At the r²SCAN+rVV10 level, AgGeSiTe₄ (space group C2/m, no. 12) shows a density ρ of 5.56 g/cm³, an energy above the convex hull of competing phases of 9 meV/atom, a cohesion energy of 3.22 eV/atom and a total density of states (TDOS) at EF of 0.07 per eV per atom.
According to PBEsol+DMFT at 600 K with a fixed double counting, LiCo3C (space group Pm-3m) (double counting: fixed, bands: pbesol, kelvin: 600) has a percentage of magnetic-ion-derived states at the poorer edge of the DMFT gap Eg, reported as 0 if Eg is zero or set by a wide band of 0.00 %.
At the r²SCAN+U level, Li₈Mn₃GeO₉ (space group P31m, no. 157) shows a magnetic moment of 0.0 μB per atom.
According to DFT-HSE06, Bi₂TiO₅ (space group P4mm, no. 99) has a computed minimum direct energy gap of 3.17 eV.
At the DFT-r2SCAN level, Sr2IrSiSe6 (space group P21) shows a computed band gap of 0.3 eV.
According to DFT-r2SCAN, Ba₃NiTe₄ (space group Cmcm, no. 63) has a ΔHf of -1.6 eV/atom.
According to r²SCAN+U, TlFeO(CO3) (space group Pbca) has a mean atomic volume of 14 Å³ per atom.
At the DFT-r2SCAN level, In₇Ge₃ (space group P2/m, no. 10) shows a density ρ of 6.57 g/cm³, a cohesion energy of 2.82 eV/atom and a total density of states (TDOS) at EF of 0.32 per eV per atom.
At the DFT-r2SCAN level, HfZr₃W₂Re₆ (space group P3m1, no. 156) shows a magnetic moment of 0.0 μB per atom.
According to DFT-r2SCAN, ScCuZnP₂ (space group P3m1, no. 156) has a reaction energy for release of solid zinc of 0.34 eV per Zn atom and a first-step mass loss due to Zn release of 20.8 %.
At the DFT-r2SCAN level, V₄InSn₇ (space group Amm2, no. 38) shows a ΔHf of -0.1 eV/atom.
At the r²SCAN+rVV10 level, RaTe₃ (space group P4₂/ncm, no. 138) shows a bulk modulus B0 of 27 GPa.